DFT results

According to r2SCAN meta-GGA, monoclinic In3WN5 (P21) has a theoretical density of 6.66 g/cm³, a decomposition energy ΔE_d (compound minus competing phases) of 83 meV per atom and a cohesive energy of the solid of 4.49 eV atom⁻¹. According to r2SCANh, triclinic BaIr2O5 (P-1) has a V/N of 14.0 Å^3/atom.